Calculated properties

La2Zn3Ge4 in Cmce, #64 | r2SCAN | permittivity at 633 nm (ε1): -1.0 | permittivity at 633 nm (ε2): 25
CaNiTa2N4 in Cmcm | r2SCAN | unscreened plasma energy of free electrons: 1.54 eV | least unscreened plasma energy over polarisations: 0.97 eV | lowest plasmon: 14.10 eV | sunlight absorbed by an opaque piece: 61 % | daylight through a 10 nm film: 31 % | width of hyperbolic range: 0.26 eV
C6H8CaO7 in C2/m, #12 | r²SCAN+rVV10 | hole mass (at 2° from c): 2.7 m_e
Li3TaO4 in Pmn21, #31 | r2SCAN | field gradient Vzz (Ta): 13.3 ×10²¹ V/m² | field gradient's asymmetry (Ta): 0.28 | quadrupole coupling size (Ta): 1018 MHz | highest NQR line (Ta): 216 MHz
CaZrSb2 in R-3m, #166 | r²SCAN+rVV10 | nearest neighbours (Zr–Sb): 2.94 Å | nearest neighbours (Ca–Sb): 3.13 Å
Cs2AlPu3O12 in R-3m, #166 | r²SCAN shifted to the HSE06 gap | theoretical onset above band gap: 0.02 eV | onset of direct absorption at 10 per μm: 2.68 eV | direct absorption at 589 nm: 0.00 per μm | efficiency of an ideal solar cell 0.5 μm thick by direct absorption: 10.3 %
Zr2Pd3Pt3 in Pmmm, #47 | r2SCAN | elastic constant (C11): 318 GPa | elastic constant (C12): 153 GPa | elastic constant (C13): 171 GPa | elastic constant (C22): 317 GPa | elastic constant (C23): 160 GPa | elastic constant (C33): 319 GPa
Ba3Mg2As4 in C2/m, #12 | r²SCAN+rVV10 | nearest neighbours (As–As): 2.49 Å | nearest neighbours (Mg–As): 2.65 Å | nearest neighbours (Ba–As): 3.28 Å
Ta4CTe5 in C2/m, #12 | r2SCAN | colour CIELAB (L*): 70 | colour CIELAB (a*): -2 | colour CIELAB (b*): 5 | colour CIELAB (C*): 5
In2Sn5 in R-3m | r2SCAN | field gradient Vzz (In): -1.80 ×10²¹ V/m² | field gradient's asymmetry (In): 0.00 | quadrupole coupling size (In): 33.6 MHz | highest NQR line (In): 5.61 MHz
PtAlO2 in P63/mmc, #194 | r2SCAN | width of hyperbolic range: 1.48 eV | mean interband ε2 from 800 to 2500 nm: 7.4
FeCu2Al4 in I4/mmm | r2SCAN | volume: 14.0 Å³ per atom
Sc2IrGe3 in Cm | r2SCAN | interband ε2 (3 eV): 16 | interband ε2 (5 eV): 10
Mg6Ge2Si in P-62m, #189 | HSE06 | theoretical band gap: 0.00 eV
Sr3LaBi4Cu2O12 in P1, #1 | r²SCAN+rVV10 (remark: metallic, and in good metals electrons carry most of the heat) | bulk over shear modulus: 1.87 | longitudinal sound speed: 3.75 km/s | transverse sound speed: 2.10 km/s | mean sound speed: 2.33 km/s | Debye temperature: 278 K | minimum lattice thermal conductivity: 0.71 W/(m K)
PuTiO5 in C2/m, #12 | r²SCAN+U | field gradient Vzz (Ti): 13.5 ×10²¹ V/m² | field gradient's asymmetry (Ti): 0.53 | quadrupole coupling size (Ti): 80.7 MHz | highest NQR line (Ti): 16.8 MHz
InUBr6 in C2/m, #12 | r²SCAN+rVV10 | net moment: 0.00 μB per atom
ordered HfTa0.5Nb0.5C2 in P2/m, #10 | r2SCAN | colour CIELAB (L*): 59 | colour CIELAB (a*): 5 | colour CIELAB (b*): -9 | colour CIELAB (C*): 11
ZrMn2P2 in I4/mmm, #139 | r2SCAN | net moment: 0.00 μB per atom
Ti5Si4 in Pnma, #62 | r2SCAN | mean Bader charge (Ti): 1.23 e | mean Bader charge (Si): -1.54 e
Tl2PuTe3 in C2/m, #12 | r²SCAN+rVV10 | largest spin moment within a sphere: 4.68 μB
Ba2Fe2O5 in C2/c, #15 | r²SCAN+U | energy above hull: 21 meV/atom | density: 5.30 g/cm³
Cs2Zr(AsO4)2 in P-3, #147 | r2SCAN | electrons per atom (filled shells, Cs 5p): 6.0 | band centre from the valence band top (filled shells, Cs 5p): -6.00 eV | electrons per atom (filled shells, Zr 4d): 1.7 | band centre from the valence band top (filled shells, Zr 4d): -3.13 eV | electrons per atom (filled shells, As 4s): 0.5 | band centre from the valence band top (filled shells, As 4s): -7.88 eV
SrCl2F2 in C2/m, #12 | r2SCAN | energy above hull: 100 meV/atom | cohesive energy: 3.72 eV/atom | density: 2.95 g/cm³